Simulation summary

| compound | system | functional | effective coordination number of Mg | mean bond length of Mg [Å] | effective coordination number of Hf | mean bond length of Hf [Å] | effective coordination number of Zr | mean bond length of Zr [Å] |
|---|---|---|---|---|---|---|---|---|
| polar Pca2₁ Hf0.5Zr0.5O2 containing Mg on 6.25% of cation sites together with compensating O-site vacancies on 3.12% of O sites | coherent with the (111) plane of the polar phase at +2% biaxial strain, in its own most stable orientation, one SQS supercell (Hf15Zr15Mg2O62) | r2SCAN+rVV10 | 4.9 | 2.062 | 6.6 | 2.133 | 6.5 | 2.151 |